gas-phase reaction WF6 + SiH(OSiH3)3 → W(Si(OSiH3)3)F5 + HF, second reactant: a molecular model of a hydride; surface modeled: silica
functional: ωB97X-D3(BJ)
d(W–Si) of the new bond in the first product: 2.56 Å
Mayer bond order of the first product's new tungsten–silicon bond: 0.82
Hirshfeld atomic charge of tungsten in product 1: 0.81 e
length of the newly formed H–F bond in the second product: 0.93 Å
Mayer's bond order for the new hydrogen-fluorine bond in the second-listed product: 0.97